DFT results

Crystal & Symmetry & Functional & Remark & Result \\
\hline
UCo$_2$ & Fd-3m, No. 227 & r2SCAN & - & largest atomic moment 1.37 μB; magnetisation 0.23 T; size of the spin polarisation at Fermi level 20 %; lead of parallel spins over the best other order 70 meV per magnetic atom \\
Y$_4$Co$_4$Ga & C2/m, No. 12 & r2SCAN & the magnetic order is undecided & largest atomic moment 1.39 μB; magnetisation 0.22 T; size of the spin polarisation at Fermi level 3 %; lead of parallel spins over the best other order 0.0 meV per magnetic atom \\
Ca23Ge4SbO32 & Amm2 & HSE06 & the magnetic order is undecided & largest atomic moment 0.14 μB; magnetisation 0.01 T \\
PdIn$_{24}$As$_7$Se$_{48}$ & P1, No. 1 & r²SCAN+rVV10 & the magnetic order is undecided & largest atomic moment 0.36 μB; magnetisation 0.01 T; lead of parallel spins over the best other order 0.0 meV per magnetic atom \\
Sc3MoN4 & P2/c & r2SCAN & - & largest atomic moment 0.93 μB; magnetisation 0.00 T \\
Fe$_6$Si$_2$B & P-62m, No. 189 & PBEsol & - & largest atomic moment 2.12 μB; magnetisation 1.49 T; size of the spin polarisation at Fermi level 35 %; lead of parallel spins over the best other order 68 meV per magnetic atom \\
MgAlCrS$_4$ & Imma, No. 74 & HSE06 & - & largest atomic moment 2.85 μB; magnetisation 0.00 T; lead of parallel spins over the best other order -6 meV per magnetic atom \\
Fe$_5$B$_3$ & I4/mcm, No. 140 & r2SCAN & - & largest atomic moment 2.43 μB; magnetisation 1.89 T; size of the spin polarisation at Fermi level 19 %; lead of parallel spins over the best other order 103 meV per magnetic atom \\
Gd2CoSi2 & C2/m & r2SCAN & - & largest atomic moment 7.26 μB; magnetisation 1.68 T; size of the spin polarisation at Fermi level 22 %; lead of parallel spins over the best other order -15 meV per magnetic atom \\
K$_2$LiFeO$_3$ & Cmme, No. 67 & r²SCAN+U & - & largest atomic moment 3.65 μB; magnetisation 0.00 T; lead of parallel spins over the best other order -184 meV per magnetic atom \\
KBa$_7$W$_8$O$_{32}$ & P1, No. 1 & B3LYP & - & largest atomic moment 0.50 μB; magnetisation 0.01 T \\
HfMn & Fd-3m & r2SCAN & - & largest atomic moment 3.19 μB; magnetisation 0.00 T; size of the spin polarisation at Fermi level 2 % \\
Li3GdSb2 & P-3m1 & r2SCAN & - & largest atomic moment 7.07 μB; magnetisation 0.00 T; lead of parallel spins over the best other order -1 meV per magnetic atom \\
Mn$_{14}$FeGa & Cmmm, No. 65 & r2SCAN & - & largest atomic moment 3.83 μB; magnetisation 0.40 T; size of the spin polarisation at Fermi level 18 % \\
Zr$_2$VAl$_3$ & R-3m, No. 166 & PBEsol & - & largest atomic moment 1.20 μB; magnetisation 0.00 T; size of the spin polarisation at Fermi level 0.00 %; lead of parallel spins over the best other order -49 meV per magnetic atom \\
MnIr$_2$ & Cm, No. 8 & r2SCAN & - & largest atomic moment 3.70 μB; magnetisation 0.00 T; size of the spin polarisation at Fermi level 0.00 %; lead of parallel spins over the best other order -328 meV per magnetic atom \\